YSc<sub>3</sub>Al<sub>4</sub> (space group Pmma) | r2SCAN meta-GGA | E<sub>form</sub>: -0.45 eV per atom
Y<sub>3</sub>N<sub>2</sub>S (space group P6<sub>3</sub>/mmc) | r2SCAN meta-GGA | 400–700 nm absorption cross section per volume of a sphere in water in the small-particle limit: 15 μm²/μm³ | 700–1350 nm absorption cross section per volume of a sphere in water in the small-particle limit: 18 μm²/μm³
Ba<sub>4</sub>La<sub>2</sub>Ti<sub>3</sub>Nb<sub>2</sub>O<sub>18</sub> (space group R-3m) | r2SCAN meta-GGA | principal component of the electric field gradient at the lanthanum site: -9.22 ×10²¹ V/m² | quadrupole asymmetry parameter for lanthanum: 0.00 | absolute value of the nuclear quadrupole coupling constant of lanthanum: 45.9 MHz | highest pure quadrupole resonance frequency of lanthanum: 9.84 MHz | principal component of the electric field gradient at the niobium site: 9.41 ×10²¹ V/m² | quadrupole asymmetry parameter for niobium: 0.00
MnPtCuGa (space group F-43m) | r2SCAN meta-GGA | second-order elastic constant C<sub>11</sub>: 158 GPa | second-order elastic constant C<sub>12</sub>: 155 GPa | second-order elastic constant C<sub>44</sub>: 80.0 GPa
IrPt<sub>2</sub>Al<sub>3</sub> (space group P4/mmm) | r2SCAN meta-GGA | E<sub>form</sub>: -1.00 eV per atom
Mg<sub>6</sub>ZnFeO<sub>8</sub> (space group Cmmm) | HSE06 hybrid DFT | largest magnitude of the magnetisation integrated over one Fe-centred atomic sphere: 3.43 μB
LaPuN2I (space group P21/m) | r2SCAN meta-GGA | 5f orbital population per Pu atom (occupied states): 5.0 | DOS-weighted average of E − E<sub>VBM</sub> over occupied Pu 5f states: -1.31 eV | 2p orbital population per N atom (occupied states): 3.7 | DOS-weighted average of E − E<sub>VBM</sub> over occupied N 2p states: -2.39 eV | 5p orbital population per I atom (occupied states): 5.3 | DOS-weighted average of E − E<sub>VBM</sub> over occupied I 5p states: -3.66 eV
Cu<sub>3</sub>Au<sub>5</sub> (space group P4/mmm) | r2SCAN meta-GGA | unscreened plasma frequency: 8.01 eV | rms Fermi velocity ⟨v_F²⟩^(1/2): 11.6 ×10⁵ m/s | interconnect figure of merit ρλ: 9.23 ×10⁻¹⁶ Ω m² | ħω_p,min: 7.79 eV | plasma frequency along the direction where it is highest: 8.12 eV | product of bulk resistivity and mean free path (ρ<sub>0λ</sub>) along the optimal axis: 8.78 ×10⁻¹⁶ Ω m²
NiPd<sub>2</sub>O<sub>2</sub>(SeO<sub>4</sub>) (space group C2/c) | r²SCAN+U | avg. Bader charge (Ni): 1.37 e | avg. Bader charge (Pd): 1.23 e | avg. Bader charge (Se): 2.02 e | avg. Bader charge (O): -0.97 e
Zr<sub>3</sub>ZnAl (space group Cmcm) | r2SCAN meta-GGA | Zr 4d projected DOS at the Fermi level (states/eV per Zr atom): 0.77 | Zn 3d projected DOS at the Fermi level (states/eV per Zn atom): 0.007 | Al 3p projected DOS at the Fermi level (states/eV per Al atom): 0.22
BaRuF<sub>6</sub> (space group P-1) | r2SCAN meta-GGA | CBM effective mass: 7.00 m0
Pd<sub>6</sub>Ag<sub>2</sub>P (space group Fm-3m) | r2SCAN meta-GGA | interband contribution to ε<sub>2</sub> at 0.5 eV: 74 | interband contribution to ε<sub>2</sub> at 0.75 eV: 61 | interband contribution to ε<sub>2</sub> at 1 eV: 27 | interband contribution to ε<sub>2</sub> at 1.25 eV: 25 | interband contribution to ε<sub>2</sub> at 1.5 eV: 20 | interband contribution to ε<sub>2</sub> at 2 eV: 12
Eu<sub>2</sub>B<sub>5</sub>O<sub>9</sub>Br (space group Pnn2) | r2SCAN meta-GGA | E<sub>form</sub>: -2.79 eV per atom
CdZr4(PO4)6 (space group R-3) | r2SCAN meta-GGA | bulk modulus: 105 GPa
Rh<sub>2</sub>CuGe (space group P4/mmm) | r2SCAN meta-GGA | avg. Bader charge (Rh): -0.37 e | avg. Bader charge (Cu): 0.26 e | avg. Bader charge (Ge): 0.48 e
Cd3BeTe4 (space group I-42m) | r²SCAN+rVV10 | hole effective mass in the ab plane: 0.55 m0 | c-axis hole effective mass: 0.54 m0
Li2VF4 (space group Imma) | r²SCAN+U | n-type DOS effective mass: 0.70 m0 | conduction band effective density of states N<sub>c</sub> at 300 K: 1.5e+19 cm^-3 | energy separation to the next conduction band of the same spin: 0.67 eV | density of states effective mass of holes: 30 m0 | effective valence band density of states (300 K): 4.1e+21 cm^-3 | ΔE to next VB (same spin): 0.06 eV
C<sub>12</sub>H<sub>16</sub>N<sub>2</sub>O<sub>5</sub> (space group P-1) | r²SCAN+rVV10 | avg. Bader charge (C): 0.53 e | avg. Bader charge (H): 0.17 e | avg. Bader charge (O): -1.26 e | avg. Bader charge (N): -1.37 e
Pt<sub>7</sub>BiSb<sub>2</sub> (space group I4/mmm) | r2SCAN meta-GGA | mean atomic volume: 18.7 Å^3/atom
Hf<sub>8</sub>MnCo<sub>2</sub> (space group C2/m) | r2SCAN meta-GGA | unscreened free-carrier plasma energy ħω_p: 2.57 eV | minimum Drude plasma frequency over polarization directions: 2.37 eV | ħω of the lowest plasmon: 17.41 eV | solar-weighted absorptance of an optically thick sample: 45 % | daylight transmission at 10 nm thickness: 17 % | spectral extent of optical hyperbolicity: 0.00 eV
Ca<sub>8</sub>Mg<sub>2</sub>Ni (space group C2/m) | r2SCAN meta-GGA | principal component of the electric field gradient at the magnesium site: -0.47 ×10²¹ V/m² | quadrupole asymmetry parameter for magnesium: 0.40 | absolute value of the nuclear quadrupole coupling constant of magnesium: 2.26 MHz | highest pure quadrupole resonance frequency of magnesium: 0.658 MHz | principal component of the electric field gradient at the nickel site: -5.59 ×10²¹ V/m² | quadrupole asymmetry parameter for nickel: 0.29
Au<sub>5</sub>InSb (space group P4/mmm) | r2SCAN meta-GGA | L*: 90 | color coordinate a*: -1 | CIE b*: 6 | metric chroma C*<sub>ab</sub>: 7
potassium tetraperoxotantalate (space group I-42m) | HSE06 hybrid DFT | calculated energy gap: 5.46 eV
Sr2In2Bi2Sb (space group C2/m) | r²SCAN+rVV10 | mean atomic volume: 33.1 Å^3/atom